Be-Hf co-doped h-BN-like AlN (12.5% Be, 12.5% Hf of cation sites), constrained to be planar, relaxed lattice parameters and positions (zero stress), one Al₃₆Be₆Hf₆N₄₈ SQS, no configurational averaging
functional: r2SCAN+rVV10
remark: not checked against measurements
energy relative to the wurtzite-type (B4) structure: 167.3 meV per formula unit

Sr-Si co-doped h-BN-like AlN (12.5% Sr, 12.5% Si of cation sites), constrained to be planar, relaxed lattice parameters and positions (zero stress), one Al₃₆Sr₆Si₆N₄₈ SQS, no configurational averaging
functional: r2SCAN+rVV10
remark: not checked against measurements
energy relative to the wurtzite-type (B4) structure: 348.8 meV per formula unit

Mg/Hf co-doped rocksalt AlN with 25% Mg and 25% Hf on the cation sites, relaxed lattice parameters and positions (zero stress), one Al₂₄Mg₁₂Hf₁₂N₄₈ SQS, no configurational averaging
functional: HSE06 on r2SCAN+rVV10 geometries
remark: the same calculation in r2SCAN+rVV10 missed its lab check
energy relative to the wurtzite-type (B4) structure: 105.7 meV per formula unit

rock salt Al0.75Sc0.25N with Ca on 8.33% of the cation sites and Zr on 8.33% of the cation sites, stress-free, one quasi-random Al28Sc12Zr4Ca4N48 cell
functional: HSE06 on r2SCAN+rVV10 geometries
remark: the same calculation in r2SCAN+rVV10 missed its lab check
energy relative to the wurtzite-type (B4) structure: 119.7 meV per formula unit

Ca-Sn co-doped h-BN-like AlN (12.5% Ca, 12.5% Sn of cation sites), constrained to be planar, relaxed lattice parameters and positions (zero stress), one Al₃₆Ca₆Sn₆N₄₈ SQS, no configurational averaging
functional: DFT-r2SCAN
remark: not checked against measurements
energy relative to the wurtzite-type (B4) structure: 249.8 meV per formula unit

In/Gd co-doped rocksalt AlN with 16.7% In and 16.7% Gd on the cation sites, relaxed lattice parameters and positions (zero stress), one Al₃₂In₈Gd₈N₄₈ SQS, no configurational averaging
functional: DFT-PBEsol
remark: the same calculation in r2SCAN+rVV10 missed its lab check
energy relative to the wurtzite-type (B4) structure: 340.4 meV per formula unit

zinc blende AlN with Be on 8.33% of the cation sites and Ge on 8.33% of the cation sites, stress-free, one quasi-random Al40Be4Ge4N48 cell
functional: DFT-PBEsol
remark: not checked against measurements
energy relative to the wurtzite-type (B4) structure: 19.2 meV per formula unit

Na/Al co-doped zinc-blende ZnO (4.17% Na and 4.17% Al, as fractions of cation sites), relaxed lattice parameters and positions (zero stress), one Zn₄₄Na₂Al₂O₄₈ SQS, no configurational averaging
functional: DFT-r2SCAN
remark: not checked against measurements
energy relative to the wurtzite-type (B4) structure: 27.7 meV per formula unit

Mg-Hf co-doped h-BN-like Al₀.₇₅Sc₀.₂₅N (8.33% Mg, 8.33% Hf of cation sites), constrained to be planar, relaxed lattice parameters and positions (zero stress), one Al₂₈Sc₁₂Hf₄Mg₄N₄₈ SQS, no configurational averaging
functional: DFT-PBEsol
remark: not checked against measurements
energy relative to the wurtzite-type (B4) structure: 17.3 meV per formula unit

Be/Si co-doped rocksalt GaN with 16.7% Be and 16.7% Si on the cation sites, relaxed lattice parameters and positions (zero stress), one Ga₃₂Be₈Si₈N₄₈ SQS, no configurational averaging
functional: DFT-r2SCAN
remark: the same calculation in r2SCAN+rVV10 missed its lab check
energy relative to the wurtzite-type (B4) structure: 918.1 meV per formula unit

rock salt AlN with Zn on 8.33% of the cation sites and Ge on 8.33% of the cation sites, stress-free, one quasi-random Al40Zn4Ge4N48 cell
functional: DFT-PBEsol
remark: the same calculation in r2SCAN+rVV10 missed its lab check
energy relative to the wurtzite-type (B4) structure: 308.8 meV per formula unit

rock salt AlN with Be on 12.5% of the cation sites and Ge on 12.5% of the cation sites, stress-free, one quasi-random Al36Be6Ge6N48 cell
functional: r2SCAN+rVV10
remark: this method missed its lab check
energy relative to the wurtzite-type (B4) structure: 431.3 meV per formula unit